At the PET-OMat-S (machine-learned potential) level, In2AlSb3 (Cm) shows an energy relative to the Cm order with 44% unlike pairs of -5.402 meV/atom.

According to rev-vdW-DF2, Ge2Y2Te5 (P-3m1) has a formation energy of -0.79 eV/atom.

According to PET-OMAD-S (machine-learned potential), MgCd2ZnTe4 (Pm) (remark: without LO-TO splitting) has a highest zone-center phonon of 256 cm-1.

At the PBE level, AuBO2 (R-3m) shows a mean Fermi velocity of 2.759 10⁵ m/s.

At the GFN1-xTB (tight binding) level, ordered Ga0.875Al0.125P0.75Sb0.25 (Pm) (-3% biaxial strain parallel to (001)) shows an energy relative to the unstrained cell of 15.95 meV/atom and a mean in-plane stress, positive in tension of -3.713 GPa.

According to revTPSS, Ti3Co3Ge2Si (P-6) has a density of states within about 0.2 eV of the Fermi level of 0.751 states/eV per atom.

According to PBEsol, CdCr2Te4 (Fd-3m) has an elastic constant C44 of 23.87 GPa and a largest spin moment on one atom of 2.938 μB.

According to GLLB-SC, delafossite AgAlO2 (R-3m) ([0001] axis strained by -3.6%, remaining dimensions unchanged) has a theoretical smallest direct gap of 4.349 eV.

According to PBE, AgCrZrTe4 (P2/m) has a volume of 28.4 Å³/atom.

According to r²SCAN, θ-Al2Cu has a density of states within about 0.4 eV of the Fermi level of 0.315 states/eV per atom.

At the LDA level, ScIn3O6 (R3) (under uniaxial strain of -2% in the [11-20] direction) shows an energy relative to the unstrained cell of 3.059 meV/atom and a uniaxial stress, positive in tension of -3.789 GPa.

At the PBEsol level, NbSiC2 (P63mc) shows a formation energy of 0.13 eV/atom.

At the PBE level, CdZn5S3Te3 (P3m1) shows a theoretical band gap of 0.00 eV.

According to LDA, AlBNP (P-6m2) (+3% [1-100]/[11-20] shear strain) has a lowest optical phonon at the zone centre (negative if imaginary) of 48.23 cm⁻¹.

According to PET-OMAD-S (machine-learned potential), ordered Hf0.5Ti0.5Si0.5Ge0.5 (Pmmm) has a volume of 16.3 Å³/atom.

According to PBE0, HfSnSSe3 (P3m1) (-1% biaxial strain parallel to (0001)) has a theoretical smallest direct gap of 2.759 eV.

At the LDA level, LiBiZr2Se6 (Pmm2) (pressurized to 1 GPa) shows a volume of 27.2 Å³/atom.

At the PET-OMAD-S+D3(BJ) (machine-learned potential) level, Ga5AlSb6 (P3m1) (-1.5% biaxial strain parallel to (11-20)) shows a volume of 27.1 Å³/atom.

According to MACE-MPA-0 (machine-learned potential), a two-dimensional crystal of ordered AlSe0.5S0.5 (+0.75% in-plane biaxial strain) has an energy relative to the unstrained cell of 1.030 meV/atom and a mean in-plane stress, positive in tension of 0.730 N/m.

According to PBE, WTi3CN3 (P3m1) (+0.5% uniaxial strain along [11-20]) has a density of states within about 0.2 eV of the Fermi level of 0.662 states/eV per atom, an energy relative to the unstrained cell of 0.354 meV/atom and a uniaxial stress, positive in tension of 2.235 GPa.

At the PBEsol level, Na5NiSC2 (P4/mmm) shows a formation energy of 0.41 eV/atom.

According to PBE0, ordered Ge0.5Si0.5O2 (P21) has a theoretical smallest direct gap of 6.680 eV.

At the PBEsol level, thortveitite-type In2Ge2O7 (C2/m) (under uniaxial strain of +2.4% in the [001] direction) shows an electron effective mass of 0.23 m_e.

According to PBEsol, MgAlCH (P4/mmm) (under uniaxial strain of -1.5% in the [110] direction) has a lattice constant a of 3.012 Å, a lattice constant c of 4.329 Å, a density of 2.719 g/cm³, a mean distance to the nearest neighbour of 2.105 Å, a shortest distance from Al to its first shell of neighbours of 2.105 Å and a longest distance from Al to its first shell of neighbours of 2.165 Å.